DFT results

gaseous Zn(SMe), name: (methanethiolato)zinc by ωB97M-V without VV10//ωB97X-D3(BJ) => permanent dipole moment 1.69 D
gaseous HfOI, name: iodooxohafnium by ωB97M-V without VV10//ωB97X-D3(BJ) => permanent dipole moment 4.16 D
gaseous ZnCl2(NH2Me) by PBE0-D3(BJ) => dipole moment μ 6.33 D, HOMO energy level -8.14 eV, calculated E_gap (HOMO-LUMO) 7.11 eV, E_ZPE 183.4 kJ/mol, standard molar entropy at 298 K 393 J/(mol K), harmonic vibrational frequency of the most intense IR band 1020 cm⁻¹
isolated system of one neutral sodium atom and one neutral arsenic atom, lowest electronic state located, positive if the negative end points away from As by scalar-relativistic r²SCAN => dipole moment with the atoms 0.2 Å apart -0.16 D, dipole moment with the atoms 0.25 Å apart -5.09 D, dipole moment with the atoms 0.3 Å apart -3.95 D, dipole moment with the atoms 0.35 Å apart -2.00 D, dipole moment with the atoms 0.4 Å apart -0.09 D, dipole moment with the atoms 0.45 Å apart 0.78 D